- a free-standing (001) film of 6 cation layers cut from polar orthorhombic (Pca21) Hf0.5Zr0.5O2, polar axis c, Hf and Zr in alternate planes, with 1 HCl taken up on each face per 26 Å² cell, faces named by its polarization as cut: r²SCAN+rVV10 (remark: not checked against measurements; the film left that phase as it relaxed, and what it became depends on the search) spacing between cation layers 1 and 2 (counted from the polarization's positive face) 2.609 Å, spacing between cation layers 3 and 4 (counted from the polarization's positive face) 2.590 Å, spacing between cation layers 5 and 6 (counted from the polarization's positive face) 2.547 Å
- a free-standing (001) film of 6 cation layers cut from polar orthorhombic (Pca21) ZrO2, polar axis c, at +1.5% biaxial strain, bare, faces named by its polarization as cut: r²SCAN+rVV10 (remark: not checked against measurements; the film left that phase as it relaxed, and what it became depends on the search) spacing between cation layers 1 and 2 (counted from the polarization's positive face) 2.628 Å, spacing between cation layers 3 and 4 (counted from the polarization's positive face) 2.605 Å, spacing between cation layers 5 and 6 (counted from the polarization's positive face) 2.628 Å
- free-standing brookite TiO2(010) slab with 6 cation layers, indexing cell 9.2 Å × 5.4 Å × 5.1 Å, H2O uptake of 5 per 47 Å² per side: r²SCAN+rVV10 (remark: not checked against measurements) spacing between cation layers 1 and 2 (counted from the surface, mean of both faces) 2.729 Å, spacing between cation layers 2 and 3 (counted from the surface, mean of both faces) 2.726 Å, spacing between cation layers 3 and 4 (counted from the surface, mean of both faces) 2.721 Å